First-principles data

* Mo3 Ti1 in Fm-3m, P = 5 GPa: revTPSS atomic volume 15.1 Å3/atom
* O3 Sr1 Ti1 in Amm2, lattice parameters set to BaTiO3 values: MGGAC orientationally averaged effective hole mass (harmonic average) 1.324 m_e
* AuPd2CuSn2 in P3m1: HSE (remark: without LO-TO splitting) top zone-centre optical mode 172 cm-1
* Co2 Fe1 Si1 in P4/mmm: GGA-PBEsol (remark: without LO-TO splitting) top zone-centre optical mode 346 cm-1
* Ge1 Li2 S4 Zn1 in Ama2: r²SCAN (remark: doubtful: it includes the strain energy of another functional's geometry) relative energy E_rel (reference: I-4 ordering) 16.62 meV atom⁻¹
* Ca2MnI6 in P-31m, at 1 GPa: r²SCAN maximum local spin moment 4.484 Bohr magnetons
* Mg2CdZnS4 in Cm: PET-MAD-S 1.6 (machine-learned potential) formation energy -1.29 eV atom⁻¹
* Lu1 Ru1 Zn4 in F-43m: PET-OMat-S (machine-learned potential) atomic volume 15.4 Å3/atom